the CHF3/Rh(111) adsorption system was studied in detailed balance with unit sticking on optB88-vdW//rev-vdW-DF2 (remark: the same calculation in rev-vdW-DF2 missed its lab check on binding energies), where its lg(k_des/s⁻¹) at T = 200 °C equals 12.6, its lg(k_des/s⁻¹) at T = 300 °C equals 12.8 and its lg(k_des/s⁻¹) at T = 400 °C equals 13.0.
Within detailed balance with unit sticking on r2SCAN+rVV10//rev-vdW-DF2, C2H4 adsorbed at the Ni-terminated (100) face of δ-Ni2Si, with axes b < a < c (remark: the same calculation in rev-vdW-DF2 missed its lab check on binding energies) is found to have a lg(k_des/s⁻¹) at T = 200 °C of 0.4, a lg(k_des/s⁻¹) at T = 300 °C of 3.1 and a lg(k_des/s⁻¹) at T = 400 °C of 4.9.
Within detailed balance with unit sticking on RPBE//rev-vdW-DF2, the H2O/Mo(110) adsorption system (remark: the same calculation in rev-vdW-DF2 missed its lab check on binding energies) is found to have a lg(k_des/s⁻¹) at T = 200 °C of 12.5, a lg(k_des/s⁻¹) at T = 300 °C of 12.9 and a lg(k_des/s⁻¹) at T = 400 °C of 13.1.
Within detailed balance with unit sticking on optB88-vdW//rev-vdW-DF2, Al(acetylacetonate)I2/RhAl(110) (Al/Rh-terminated) (acac: acetylacetonate) (remark: the same calculation in rev-vdW-DF2 missed its lab check on binding energies; an adsorbate has partly split; some starts fell apart, so it may be short-lived) is found to have a lg(k_des/s⁻¹) at T = 200 °C of -13.1, a lg(k_des/s⁻¹) at T = 300 °C of -7.8 and a lg(k_des/s⁻¹) at T = 400 °C of -4.0.